## orthorhombic KZnInBrCl3 (space group Pnma)
DFT-r2SCAN results
calculated least direct gap: 4.04 eV

## π-samarium orthoborate (space group C2/c), temperature: 300
Boltzmann equation in r²SCAN results
mean lattice thermal conductivity at 300 K by the Boltzmann equation in r2SCAN: 7.93 W/(m K)
lattice thermal conductivity in r2SCAN at 300 K in the worst direction: 7.29 W/(m K)
ratio of the lattice thermal conductivity in r2SCAN at 300 K in the best direction to that in the worst: 1.2
mean width of the phonons, as a share of their frequency, in r2SCAN at 300 K: 1.6 %
share of the lattice thermal conductivity that is tunnelling between modes at 300 K by the Boltzmann equation in r2SCAN: 4 %

## cubic ThB6 (thorium hexaboride) (space group Pm-3m)
DFT-PBEsol results
product of λ and the phonons' mean square energy: 1120 meV²
logarithmic mean energy of the phonons that couple: 28.8 meV

## hexagonal scandium silicide (Sc5Si3) (space group P63/mcm)
DFT-r2SCAN results
spin polarisation of the current, negative for the minority spin: 0.0 %
lowest plasma frequency of any direction: 1.71 eV
highest plasma frequency of any direction: 1.83 eV
resistivity times mean free path: 32.7 10⁻¹⁶ Ω m²
resistivity times mean free path, along the best axis: 31.2 10⁻¹⁶ Ω m²
resistivity times mean free path, along the worst axis: 33.5 10⁻¹⁶ Ω m²

## tetragonal SrLaGaO4 (strontium lanthanum gallate) (space group I4mm)
DFT-r2SCAN results
static dielectric constant: 26.6
lab value: SrLaGaO4 (I4/mmm): static permittivity = 22 (300 K, at 10 GHz)

## 24R-carborundum (space group R3m)
DFT-r2SCAN results
density: 3.22 g/cm³
energy above competing phases: -300 meV/atom
cohesive energy: 6.44 eV/atom
lab value: SiC (phase not stated): density = 3.21 g/cm³ (platelets); SiC (zincblende, F-43m): cohesive energy = 6.15 eV per atom

## HgTh2N2Se2 (space group P42/nmc)
DFT-HSE06 results
calculated least direct gap: 1.75 eV
density: 9.14 g/cm³
energy above competing phases: 27 meV/atom

## CsZnSb2 (space group P21/c)
DFT-r2SCAN results
volume: 38.4 Å³/atom

## hexagonal intermetallic LuCuSn (space group P63mc)
DFT-r2SCAN results
volume: 20.5 Å³/atom

## monoclinic AuSbTe (space group C2/c)
DFT-HSE06 results
calculated band gap: 0.51 eV

## cubic intermetallic PdBe4Zn (space group F-43m), pair: Pd Zn
PET-MAD, in a cluster expansion on structures that the potential relaxed and DFT didn't results
remark: not scaled to DFT
ordering energy by a learned potential's cluster expansion, scaled to DFT: 50 meV per atom

## orthorhombic Al4CO4 (aluminium tetraoxycarbide) (space group Cmc21)
DFT-HSE06 results
calculated band gap: 5.18 eV

## hexagonal intermetallic LuPdIn (space group P-62m)
r²SCAN, from the optical spectrum results
plasma energy of the free electrons: 4.06 eV

## ZnAl (space group P63/mmc), wavelength: 633, thickness: 10
PBEsol, from the optical spectrum results
plasma energy of the free electrons: 9.26 eV

## rhombohedral BeSiF6 (space group R-3)
r²SCAN, of the electrons alone, at long wavelengths results
birefringence: 0.002
refractive index: 1.446

## rhombohedral nickel hydride (Ni2H) (space group R3m)
DFT-r2SCAN results
density: 8.10 g/cm³
energy above competing phases: 72 meV/atom
cohesive energy: 3.82 eV/atom
states at Fermi level: 0.81 per eV per atom